C (Fd-3m), slip by 1/2[1-10] on (111), in the shuffle set, under 3% compressive strain along the plane's normal, counting the work against that constant stress by DFT-r2SCAN (remark: not checked against measurements) => unstable SFE with both in-plane and out-of-plane relaxation 10556 mJ/m², normalised shear displacement at the peak of the γ-line, relaxed laterally and along the normal 0.5